{"formula": "wurtzite aluminum nitride", "sg": "P63mc", "case": "C–Ge complex (C(N)–Ge(Al)), charge +1, spin 1/2, about Cs symmetry, nucleus: Al with 3 N at 1.87 to 1.91 Å and 1 C at 1.97 Å, 1.97 Å from the atom with the most spin, mean of 2 alike", "xc": "DD-PBE0 on HSE06 geometries", "remark": "the isotropic part lacks core polarization", "isotropic hyperfine parameter a for ²⁷Al [MHz]": -16.9, "²⁷Al anisotropic hyperfine constant b (A∥ = a + 2b) [MHz]": 3.72}